{"compound": "Sr2Au3Ge", "space_group": "R-3m", "system": "-0.75% (0001) biaxial strain", "method": "MACE-MPA-0 (machine-learned potential)", "strain energy [meV/atom]": 0.512, "mean in-plane stress (negative in compression) [GPa]": -0.469}
{"compound": "SrW2O6", "space_group": "C2/m", "system": "-0.5% biaxial strain in the (001) plane", "method": "PBEsol", "strain energy [meV/atom]": 0.675, "mean in-plane stress (negative in compression) [GPa]": -1.508}